DFT results

monoclinic HfO2 [P21/c], Mg on Hf's site, net spin 1 μB at charge +1 and 0 μB at charge 0
functional: DD-r2SCAN
remark: the same atoms are lower as another defect; from an extrapolated curve; such values missed their lab check
relaxation energy in charge state +1, from the equilibrium geometry of charge state 0: 1.24 eV
Huang–Rhys factor S for relaxation in charge state +1 from the geometry of charge state 0: 33